Calculated properties

TiCuAl2 [No. 160] by r²SCAN (remark: doubtful) → mean Fermi velocity 3.944 10⁵ m/s
ZrZnAl2 [No. 123], lattice parameters set to ZrAuAl2 values by PBEsol (remark: doubtful) → mean Fermi velocity 7.883 10⁵ m/s
Ni2CuGa [No. 123], [110]–[001] shear strain: +6.75% by optB88-vdW (remark: doubtful) → mean Fermi velocity 3.853 10⁵ m/s
YGa [No. 63] by PBEsol (remark: doubtful) → mean Fermi velocity 2.679 10⁵ m/s
Ca2AuPd [No. 225] by r²SCAN (remark: doubtful) → mean Fermi velocity 7.037 10⁵ m/s
Rh2InSn [No. 123] by r²SCAN (remark: doubtful) → mean Fermi velocity 5.169 10⁵ m/s
BaCuAs2 [No. 166] by HSE06 (remark: doubtful) → mean Fermi velocity 5.766 10⁵ m/s
AlPt [No. 123] by r2SCAN-L (remark: doubtful) → mean Fermi velocity 9.620 10⁵ m/s
ZrS [P4/nmm], +1.6% biaxial strain in the (110) plane by PBEsol (remark: doubtful) → mean Fermi velocity 4.850 10⁵ m/s
Ca2CuIn [No. 123] by PBEsol (remark: doubtful) → mean Fermi velocity 4.670 10⁵ m/s
L21 HfAu2In by SCAN (remark: doubtful) → mean Fermi velocity 8.677 10⁵ m/s
Ba3La [No. 221] by HSE06 → mean Fermi velocity 2.146 10⁵ m/s